| Compound | Symmetry | System | Method | Remark | Vacuum work function [eV] |
|---|---|---|---|---|---|
| Fe₂PtNi(112̄0) surface | R3̄m, no. 166 | thickness t = 3.9 Å | DFT (PBEsol) | - | 4.76 |
| Fe₂Ir(100) surface | C2/m, no. 12 | thickness t = 12.5 Å | HISS | - | 4.16 |
| Pd₈In | - | (110) thin film, ~12 Å thick ({100} of the parent cubic lattice), outermost Pd replaced by Cu | HSE06 hybrid DFT | - | 4.09 |
| Au₂InSn | - | (100) thin film, ~8 Å slab cut parallel to the {11-20} planes of the hexagonal parent structure | BEEF-vdW | - | 4.55 |
| Zr₅MoRh₄(110) surface | P4/mmm, no. 123 | thickness t = 9.3 Å | rMS-RPBEl | - | 3.76 |
| ScAuZnAl | F-43m | (110) surface, 11.4 Å film | r2SCAN meta-GGA | - | 4.21 |
| CeOs₂Si₂(100) surface | I4/mmm, no. 139 | thickness t = 4.2 Å | r2SCAN meta-GGA | - | 4.37 |
| Pd₇CuP₂(100) surface | I4/mmm, no. 139 | thickness t = 3.9 Å | HSE06 hybrid DFT | doubtful | 4.68 |
| CaPt3P | I4mm | (100) surface, 8.0 Å film | r2SCAN meta-GGA | - | 3.93 |
| ZrNiGa | P-62m | (10-10) surface, 11.8 Å film | vdW-DF2 | - | 4.13 |
| NbMo₄(010) surface | Fmmm, no. 69 | thickness t = 9.0 Å | N12 | - | 4.19 |
| LaCu2GaSn | P4/nmm | (100) surface, 4.4 Å film | r2SCAN meta-GGA | doubtful: the cells may differ in a second way, such as a distortion that only some of them made, so their differences needn't come from the stated change | 4.11 |
| RhCo | - | (110) thin film, ~9 Å thick ({100} of the parent cubic lattice), outermost Co replaced by Nb | HSE06 hybrid DFT | doubtful | 4.84 |
| Mn₃Cu₄Ge₂(101̄0) surface | P6̄2m, no. 189 | thickness t = 17.9 Å | HISS | - | 4.26 |
| AuCuNi₃Sn₂(010) surface | Cm, no. 8 | thickness t = 3.9 Å | HSE06 hybrid DFT | - | 4.52 |
| Ta₂Mo(101̄0) surface | P3̄m1, no. 164 | thickness t = 11.9 Å | vdW-DF3-opt1 | - | 4.23 |
| WReS₂Se₂ | Cm, no. 8 | free-standing 2D crystal, 2 monolayers | MS-B86bl | - | 3.95 |
| CaGa4 | I4/mmm | (100) surface, 6.5 Å film | DFT-LDA | - | 4.36 |
| YAuAgIn(110) surface | F4̄3m, no. 216 | thickness t = 7.3 Å | r2SCAN meta-GGA | - | 3.87 |
| ZrIn₃(100) surface | I4/mmm, no. 139 | thickness t = 8.4 Å | DFT (PBEsol) | - | 4.19 |
| RhPd₄Zn₅(101) surface | P4/mmm, no. 123 | thickness t = 11.9 Å | BEEF-vdW | - | 4.48 |
| half-Heusler ScPtSn(110) surface | - | thickness t = 11.2 Å | DFT (PBEsol) | - | 3.99 |
| Pd₂Au₃CuSn₆(101̄0) surface | P3̄m1, no. 164 | thickness t = 7.2 Å | DFT (PBEsol) | - | 4.24 |
| La₃Pt₂NiSn₃(101̄0) surface | P6̄2m, no. 189 | thickness t = 19.7 Å | DFT (PBEsol) | - | 2.89 |